Q: What does r²SCAN give for neutral V_N in orthorhombic Hf3TiO2N4 (Ibca, #73) (N-rich conditions)?
A: The energy of formation is 3.51 eV.

Task: estimate the r²SCAN result for neutral V_N in monoclinic In4AlN5 (P21, #4) (N-rich conditions).
Answer: energy of formation 0.95 eV

Q: What does r²SCAN give for neutral V_Zn in monoclinic K5Li5Tl2Ba5Zn6GeF36 (Cm, #8) (Zn-rich conditions)?
A: The energy of formation is 0.34 eV.

Q: What does r²SCAN give for a neutral O vacancy in InBO3 (R32) (O-rich)?
A: The energy of formation is 4.28 eV.

Q: What does r²SCAN give for neutral V_C in hexagonal Nb4AlC2 (P63/mmc, #194) (C-rich conditions)?
A: The energy of formation is 3.09 eV.

Q: What does r²SCAN give for a neutral O vacancy in Pb2ZrTiO6 (I4mm) (O-rich)?
A: The energy of formation is 5.19 eV.

Q: What does r2SCAN+rVV10 give for neutral V_N in orthorhombic Sr3BSbN2 (P212121, #19) (N-rich conditions)?
A: The energy of formation is 3.81 eV.

Task: estimate the r2SCAN+rVV10 result for a neutral Ba vacancy in Ba2PdH4 (Pnma) (Ba-rich).
Answer: energy of formation 3.16 eV

Task: estimate the r2SCAN+rVV10 result for neutral V_Cd in tetragonal Hg9Cd11Te4S16 (P-4, #81) (Cd-rich conditions).
Answer: energy of formation 3.15 eV

Task: estimate the r²SCAN result for neutral V_O in orthorhombic Al2Cr3O12 (Pbcn, #60) (O-rich conditions).
Answer: energy of formation 2.41 eV

Task: estimate the r²SCAN result for neutral V_O in triclinic NiTi9O15 (P-1, #2) (O-rich conditions).
Answer: energy of formation 5.07 eV

Q: What does r²SCAN give for neutral V_Zn in monoclinic Rb2MgZn2Si2H10 (C2/c, #15) (Zn-rich conditions)?
A: The energy of formation is 1.00 eV.

Task: estimate the r²SCAN result for a neutral O vacancy in Ca3Sc8ThO16 (Pmn21) (O-rich).
Answer: energy of formation 6.78 eV

Q: What does r²SCAN give for neutral V_O in monoclinic RuTaO5 (P2/c, #13) (O-rich conditions)?
A: The energy of formation is 2.43 eV.

Q: What does r²SCAN give for neutral V_Al in trigonal Hf3AlC2 (P-3m1, #164) (Al-rich conditions)?
A: The energy of formation is 1.06 eV.

Task: estimate the r²SCAN result for neutral V_Sc in tetragonal ScHfCN (P4/mmm, #123) (Sc-rich conditions).
Answer: energy of formation 8.36 eV